Calculated properties

Pd16ZnSi15 in Cm, monoclinic was studied in DFT (r2SCAN), where its atomic volume equals 14.8 Å³ per atom.
Sb2AsTe2 in C2/m, monoclinic was studied in r2SCAN+D4, where its net magnetic moment μ equals 0.00 μB per atom.